{"compound": "aqueous half-reaction [RuO3(OH)(H2O)]⁻ + H2O + 2 H⁺ + 2 e⁻ ⇌ [Ru(OH)5(H2O)]⁻", "method": "ωB97M-V/C-PCM//B3LYP-D4 with no outer waters", "remark": "the same calculation in ωB97M-V/SMD missed its lab check", "standard electrode potential vs SHE [V]": 1.10}
{"compound": "aqueous half-reaction [MoO2(OH)2(H2O)] + H⁺ + e⁻ ⇌ [MoO(OH)3(H2O)]", "method": "r²SCAN-D4/SMD//B3LYP-D4 with no outer waters", "remark": "the same calculation in ωB97M-V/SMD missed its lab check; the method's mean absolute error on like measurements is 0.26 V", "standard electrode potential vs SHE [V]": -0.28}